Calculations on the gas-phase reaction SiCl(CH3)3 + PH3 → CH3Si(CH3)2PH2 + HCl with ωB97X-D3(BJ) yield a length of the new silicon–phosphorus bond in the first reaction product of 2.25 Å, a MBO of the newly formed Si–P bond in product 1 of 1.04, a Hirshfeld atomic charge of silicon in product 1 of 0.33 e, a new H–Cl bond length in the second product of 1.28 Å and a second-product Mayer bond order for the newly created H–Cl bond of 0.99.